{"compound": "Y2TaNbO8", "space_group": "P2/c", "system": "2/2 SL", "method": "r2SCAN", "mean nearest-neighbour (NN) distance of niobium for a coordination number of 4 [Å]": 1.891, "mean nearest-neighbour (NN) distance of tantalum for a coordination number of 4 [Å]": 1.903}